DFT results

[rev-vdW-DF2] bare (001) surface of the monoclinic polymorph of ZrO2, ordered monolayer of the amine C18H39N (R-NH2 → RNH2*, R = octadecyl), 2.48 molecules per nm², 2 per cell (remark: includes a rearrangement of the surface): number of gauche bonds in the tails = 0 per cell, mean number of bonds to the surface = 1 per molecule, mean bond length from the molecule's N to the surface's Zr = 2.37 Å
[rev-vdW-DF2] pristine Ni(111), ordered monolayer of the alkyne C12H5F17 (R-C≡CH → RCC* + ½ H2, R = 1H,1H,2H,2H-perfluorodecyl), 2.75 molecules per nm², 1 per cell: number of gauche bonds in the tails = 0 per cell, mean number of bonds to the surface = 6 per molecule, mean bond length from the molecule's C to the surface's Ni = 1.99 Å
[rev-vdW-DF2] pristine (1-102) face of the α polymorph of Al2O3, ordered monolayer of the thiol C18H38S (R-SH → RS* + H*, R = octadecyl, H* on a surface anion), 4.11 molecules per nm², 1 per cell: number of gauche bonds in the tails = 0 per cell, mean number of bonds to the surface = 1 per molecule, bond length from the molecule's S to the surface's Al = 2.31 Å
[rev-vdW-DF2] pristine Rh(111), ordered monolayer of the alkyne C14H26 (R-C≡CH → RCC* + ½ H2, R = dodecyl), 4.6 molecules per nm², 2 per cell: number of gauche bonds in the tails = 0 per cell, mean number of bonds to the surface = 5.5 per molecule, mean bond length from the molecule's C to the surface's Rh = 2.12 Å
[rev-vdW-DF2] adsorbate-free RuAl(110), ordered monolayer of the thiol C12H23F3S (R-SH → RS* + ½ H2, R = 12,12,12-trifluorododecyl), 3.19 molecules per nm², 2 per cell (remark: r2SCAN+rVV10's magnetism here may be an artefact): number of gauche bonds in the tails = 0 per cell, mean number of bonds to the surface = 2.5 per molecule, mean bond length from the molecule's S to the surface's Ru = 2.34 Å, bond length from the molecule's S to the surface's Al = 2.70 Å
[rev-vdW-DF2] bare Ta(110), ordered monolayer of the alcohol C12H26O (R-OH → RO* + ½ H2, R = dodecyl), 4.35 molecules per nm², 1 per cell: number of gauche bonds in the tails = 0 per cell, mean number of bonds to the surface = 3 per molecule, mean bond length from the molecule's O to the surface's Ta = 2.22 Å
[rev-vdW-DF2] bare tetragonal SrTiO3(001), TiO2-ended, ordered monolayer of the thiol C10H5F17S (R-SH → RS* + H*, R = 1H,1H,2H,2H-perfluorodecyl, H* on a surface anion), 2.2 molecules per nm², 2 per cell: number of gauche bonds in the tails = 1 per cell, mean number of bonds to the surface = 1.5 per molecule, mean bond length from the molecule's S to the surface's Ti = 2.34 Å, bond length from the molecule's F to the surface's Ti = 2.45 Å
[rev-vdW-DF2] bare Al(111), ordered monolayer of the alcohol C8H18O (R-OH → RO* + ½ H2, R = octyl), 4.15 molecules per nm², 2 per cell: number of gauche bonds in the tails = 0 per cell, mean number of bonds to the surface = 2 per molecule, mean bond length from the molecule's O to the surface's Al = 1.94 Å
[rev-vdW-DF2] pristine Ru(0001), ordered monolayer of the phosphonic acid C6H6F9O3P (R-PO(OH)2 → RPO3H* + ½ H2, R = 1H,1H,2H,2H-perfluorohexyl), 3.17 molecules per nm², 2 per cell: number of gauche bonds in the tails = 0 per cell, mean number of bonds to the surface = 3 per molecule, mean bond length from the molecule's O to the surface's Ru = 2.27 Å
[rev-vdW-DF2] bare La2O3(0001) in its hexagonal polymorph, ordered monolayer of the amine C12H27N (R-NH2 → RNH2*, R = dodecyl), 4.99 molecules per nm², 2 per cell: number of gauche bonds in the tails = 0 per cell, mean number of bonds to the surface = 1 per molecule, mean bond length from the molecule's N to the surface's La = 2.88 Å
[rev-vdW-DF2] bare Pt(111), ordered monolayer of the alkyne C14H26 (R-C≡CH → RCC* + ½ H2, R = dodecyl), 3.75 molecules per nm², 1 per cell: number of gauche bonds in the tails = 0 per cell, mean number of bonds to the surface = 4 per molecule, mean bond length from the molecule's C to the surface's Pt = 2.08 Å
[rev-vdW-DF2] adsorbate-free AlN(10-10), ordered monolayer of the amine C8H19N (R-NH2 → RNH2*, R = octyl), 2.59 molecules per nm², 2 per cell (remark: protons moved, so the layer isn't quite the equation's product): number of gauche bonds in the tails = 0 per cell, mean number of bonds to the surface = 1.5 per molecule, mean bond length from the molecule's N to the surface's Al = 1.99 Å
[rev-vdW-DF2] clean rutile SnO2 (110) surface, ordered monolayer of the carboxylic acid C9H18O2 (R-COOH → RCOO* + H*, R = octyl, H* on a surface anion), 3.11 molecules per nm², 2 per cell (remark: sensitive to the slab's thickness): number of gauche bonds in the tails = 0 per cell, mean number of bonds to the surface = 1.5 per molecule, mean bond length from the molecule's O to the surface's Sn = 2.15 Å
[rev-vdW-DF2] pristine Au(111), ordered monolayer of the alkyne C12H5F17 (R-C≡CH → RCC* + ½ H2, R = 1H,1H,2H,2H-perfluorodecyl), 3.43 molecules per nm², 1 per cell (remark: without the herringbone reconstruction): number of gauche bonds in the tails = 0 per cell, mean number of bonds to the surface = 3 per molecule, mean bond length from the molecule's C to the surface's Au = 2.22 Å
[rev-vdW-DF2] diamond(111), with one H on each top C atom, ordered monolayer of the alkene C14H28 (C-H* + R-CH=CH2 → C-CH2CH2R*, R = dodecyl), 5.21 molecules per nm², 2 per cell: number of gauche bonds in the tails = 0 per cell, mean number of bonds to the surface = 1 per molecule, mean bond length from the molecule's C to the surface's C = 1.58 Å
[rev-vdW-DF2] pristine Ir(111), ordered monolayer of the alcohol C18H38O (R-OH → RO* + ½ H2, R = octadecyl), 4.49 molecules per nm², 2 per cell: number of gauche bonds in the tails = 0 per cell, mean number of bonds to the surface = 2 per molecule, mean bond length from the molecule's O to the surface's Ir = 2.16 Å